Computed values

1. Σ9 (114)[1-10] symmetric tilt grain boundary in bcc Nb: RPBE (remark: the same calculation in r2SCAN missed its lab check; a lower structure may exist) grain boundary energy 1.175 J/m²
2. (11-23) TB in WC (WC type): DFT-PBEsol (remark: not checked against measurements) grain boundary energy 4.058 J/m²
3. asymmetric 53° grain boundary (-3 -15 1)/(-1 -15 3) in C49 ZrSi2: DFT-PBEsol (remark: not checked against measurements; a lower structure may exist) grain boundary energy 1.34 J/m²
4. monoclinic HfO2 with a (-131) twin boundary: DFT-PBEsol (remark: not checked against measurements) grain boundary energy 1.297 J/m²
5. Σ3 [1-10] (33-2)_1/(-1 -1 14)_2 asymmetric tilt boundary in a bcc W bicrystal: RPBE (remark: the same calculation in r2SCAN missed its lab check) grain boundary energy 1.470 J/m²
6. the asymmetric 24.7° tilt grain boundary about [110], (-6 6 5)/(-7 7 1) in bcc Mo: DFT-PBEsol (remark: not checked against measurements) grain boundary energy 2.03 J/m²
7. the Σ37 (743)[-111] symmetric tilt grain boundary in bcc Ta: DFT-r2SCAN (remark: this method missed its lab check; may include another fault beside the boundary; may depend on the cell's size) grain boundary energy 0.862 J/m², excess volume per area 0.05 Å
8. the asymmetric 45.0° grain boundary (4 -4 1)/(-1 -14 10) (Σ99) in fcc Cu: DFT-r2SCAN (remark: not checked against measurements) grain boundary energy 1 J/m²
9. hcp-Zr symmetric tilt GB, GB plane (20-23), tilt axis [1-210]: RPBE (remark: the same calculation in r2SCAN missed its lab check; may depend on the cell's size) grain boundary energy 0.526 J/m²
10. the (1 1 12)[1-10] symmetric tilt grain boundary in C11b WSi2: DFT-PBEsol (remark: not checked against measurements) grain boundary energy 2.612 J/m²
11. Σ35 (513)[11-2] symmetric tilt grain boundary in fluorite CoSi2: RPBE (remark: not checked against measurements; may include another fault beside the boundary; a lower structure may exist) grain boundary energy 1.010 J/m²
12. asymmetric 8.2° tilt grain boundary about [0001], (1 -2 1 0)/(3 -8 5 0) in hcp Ru: DFT-PBEsol (remark: not checked against measurements; a lower structure may exist) grain boundary energy 1.54 J/m²
13. asymmetric (5 1 3)/(-5 2 1) GB (θ = 78°) in NiSi with the MnP structure: RPBE (remark: not checked against measurements) grain boundary energy 0.87 J/m²
14. (21-32) twin boundary in hcp Re: RPBE (remark: the same calculation in r2SCAN missed its lab check) grain boundary energy 1.472 J/m²
15. asymmetric 52.2° grain boundary (5 -11 3)/(-5 -9 7) (Σ31) in fcc Al: DFT-r2SCAN (remark: not checked against measurements; sensitive to the k-points) grain boundary energy 0.59 J/m²
16. Σ11 (441)/(-2-25)[1-10] asymmetric tilt grain boundary in rock-salt MgO: DFT-PBEsol (remark: not checked against measurements) grain boundary energy 2.515 J/m²